ωB97M-V//ωB97X-D3(BJ) run on dissociation of gaseous ZrClBr3⁺ into ZrBr3 and Cl⁺ (remark: not checked against measurements) finished: dissociation energy at 0 K = 7.40 eV